Task: estimate the DFT (r2SCAN) result for Au (fcc) sigma-9 (221)[1-10] symmetric tilt boundary containing K (substituting on the most compressed Au site, one solute atom per 0.77 nm²) (remark: this method missed its lab check).
Answer: segregation energy from substitutional solution in bulk gold (negative when the solute is bound) -0.10 eV